{"compound": "SrThTe4", "space_group": "No. 4", "method": "r2SCAN+rVV10", "density [g/cm³]": 7.18, "energy of cohesion [eV per atom]": 4.49}
{"compound": "Li6BeO4", "space_group": "No. 63", "method": "DFT-r2SCAN", "density [g/cm³]": 2.20, "E_compound − E_competing phases [meV/atom]": 25, "energy of cohesion [eV per atom]": 4.38}
{"compound": "NaCaSb", "space_group": "Pnma", "method": "DFT-r2SCAN", "density [g/cm³]": 3.52, "E_compound − E_competing phases [meV/atom]": -31, "energy of cohesion [eV per atom]": 2.87}
{"compound": "K2MgPd2", "space_group": "P21/m", "method": "DFT-r2SCAN", "density [g/cm³]": 2.77, "E_compound − E_competing phases [meV/atom]": 64, "energy of cohesion [eV per atom]": 2.61, "Fermi-level density of states [per eV per atom]": 0.42}
{"compound": "CsLiMnS2", "space_group": "No. 119", "method": "DFT-r2SCAN", "density [g/cm³]": 3.58, "E_compound − E_competing phases [meV/atom]": -32, "energy of cohesion [eV per atom]": 3.70}
{"compound": "LiZn2Al", "space_group": "Pmmn", "method": "DFT-r2SCAN", "density [g/cm³]": 4.75, "E_compound − E_competing phases [meV/atom]": 0, "energy of cohesion [eV per atom]": 2.19, "Fermi-level density of states [per eV per atom]": 0.16}
{"compound": "KLaTe2", "space_group": "No. 166", "method": "r2SCAN+rVV10", "density [g/cm³]": 4.69, "E_compound − E_competing phases [meV/atom]": -90, "energy of cohesion [eV per atom]": 4.28}
{"compound": "NaPtAs", "space_group": "No. 14", "method": "DFT-r2SCAN", "density [g/cm³]": 7.80, "E_compound − E_competing phases [meV/atom]": 24, "energy of cohesion [eV per atom]": 3.80, "Fermi-level density of states [per eV per atom]": 0.108}
{"compound": "CaSnS2", "space_group": "No. 129", "method": "vdW-DF3-opt2", "density [g/cm³]": 3.90, "E_compound − E_competing phases [meV/atom]": 38}
{"compound": "Rb2TlPo6", "space_group": "No. 123", "method": "r2SCAN+rVV10", "density [g/cm³]": 7.08, "E_compound − E_competing phases [meV/atom]": 38, "energy of cohesion [eV per atom]": 2.52, "Fermi-level density of states [per eV per atom]": 0.34}
{"compound": "CaBe2Sb2", "space_group": "No. 164", "method": "DFT-r2SCAN", "density [g/cm³]": 4.52, "E_compound − E_competing phases [meV/atom]": 46, "energy of cohesion [eV per atom]": 3.35}
{"compound": "Na3BO3", "space_group": "No. 44", "method": "DFT-PBEsol", "density [g/cm³]": 2.43}
{"compound": "NaMo3S3", "space_group": "P63/m", "method": "r2SCAN+rVV10", "density [g/cm³]": 5.13, "energy of cohesion [eV per atom]": 4.90}
{"compound": "Ru2AlSi2", "space_group": "No. 164", "method": "DFT-r2SCAN", "density [g/cm³]": 6.63, "energy of cohesion [eV per atom]": 5.53, "Fermi-level density of states [per eV per atom]": 0.563}
{"compound": "Sc3ZnC", "space_group": "No. 221", "method": "DFT-r2SCAN", "density [g/cm³]": 3.88, "E_compound − E_competing phases [meV/atom]": 9, "energy of cohesion [eV per atom]": 4.75, "Fermi-level density of states [per eV per atom]": 0.59}
{"compound": "Ga2MoO6", "space_group": "No. 150", "method": "r2SCAN+U", "density [g/cm³]": 5.99, "E_compound − E_competing phases [meV/atom]": 89}
{"compound": "wurtzite MnO", "space_group": "No. 186", "experimental value": "MnO (Fm-3m): density 5440 kg/m³ (293 K), cohesive energy 219 kcal/mol (six-coordinate structure)", "method": "DFT-r2SCAN", "density [g/cm³]": 4.58, "energy of cohesion [eV per atom]": 4.94}
{"compound": "Y2W3O12", "space_group": "C2/c", "experimental value": "Y2W3O12 (Pbcn): density 4.4 g/cm³", "method": "r2SCAN+rVV10", "density [g/cm³]": 6.80, "E_compound − E_competing phases [meV/atom]": -12, "energy of cohesion [eV per atom]": 6.90}
{"compound": "CsInSBr2", "space_group": "Cm", "method": "r2SCAN+rVV10", "density [g/cm³]": 4.31, "E_compound − E_competing phases [meV/atom]": 44, "energy of cohesion [eV per atom]": 3.24}
{"compound": "Y2IrI2", "space_group": "P-3m1", "method": "DFT (LDA)", "density [g/cm³]": 7.12, "Fermi-level density of states [per eV per atom]": 0.64}
{"compound": "K2TeI4", "space_group": "No. 123", "method": "DFT-r2SCAN", "density [g/cm³]": 3.69, "E_compound − E_competing phases [meV/atom]": 39, "energy of cohesion [eV per atom]": 2.29}
{"compound": "Pb3MgNb2O9", "space_group": "No. 164", "experimental value": "Pb3MgNb2O9 (perovskite, Pm-3m): density 8.12 g/cm³ (theoretical density)", "method": "DFT-r2SCAN", "density [g/cm³]": 8.24, "E_compound − E_competing phases [meV/atom]": 33, "energy of cohesion [eV per atom]": 5.53}
{"compound": "RhSbAs", "space_group": "No. 14", "experimental value": "density 8.55 g/cm³ (arsenopyrite, 298 K)", "method": "DFT-r2SCAN", "density [g/cm³]": 8.40, "E_compound − E_competing phases [meV/atom]": -24, "energy of cohesion [eV per atom]": 4.18}
{"compound": "CdBrF", "space_group": "No. 129", "method": "DFT-r2SCAN", "density [g/cm³]": 5.92, "E_compound − E_competing phases [meV/atom]": 70, "energy of cohesion [eV per atom]": 2.80}
{"compound": "AgTaS2", "space_group": "No. 187", "method": "DFT-r2SCAN", "density [g/cm³]": 7.75, "E_compound − E_competing phases [meV/atom]": 14, "energy of cohesion [eV per atom]": 5.08, "Fermi-level density of states [per eV per atom]": 0.14}
{"compound": "Zr4B2SbTe", "space_group": "No. 187", "method": "r2SCAN+rVV10", "density [g/cm³]": 6.89, "E_compound − E_competing phases [meV/atom]": 98, "energy of cohesion [eV per atom]": 6.07, "Fermi-level density of states [per eV per atom]": 0.44}
{"compound": "ScNbN2", "space_group": "No. 166", "method": "DFT-r2SCAN", "density [g/cm³]": 6.32, "E_compound − E_competing phases [meV/atom]": 139, "energy of cohesion [eV per atom]": 6.74, "Fermi-level density of states [per eV per atom]": 0.36}
{"compound": "NaHfSe2", "space_group": "No. 164", "method": "DFT (LDA)", "density [g/cm³]": 7.12, "Fermi-level density of states [per eV per atom]": 0.40}
{"compound": "melilite-type Na2LiBe2F7", "method": "DFT-r2SCAN", "density [g/cm³]": 2.49, "E_compound − E_competing phases [meV/atom]": 4, "energy of cohesion [eV per atom]": 4.77}
{"compound": "Li3Ge4Br11", "space_group": "No. 2", "method": "DFT-r2SCAN", "density [g/cm³]": 3.62, "E_compound − E_competing phases [meV/atom]": 29, "energy of cohesion [eV per atom]": 2.88}
{"compound": "CsAuH3", "space_group": "No. 139", "method": "r2SCAN+rVV10", "density [g/cm³]": 6.22, "E_compound − E_competing phases [meV/atom]": -4, "energy of cohesion [eV per atom]": 2.58}
{"compound": "Zr5Sn3", "space_group": "P63/mcm", "method": "r2SCAN+rVV10", "density [g/cm³]": 7.47, "E_compound − E_competing phases [meV/atom]": -29, "energy of cohesion [eV per atom]": 5.71, "Fermi-level density of states [per eV per atom]": 0.48}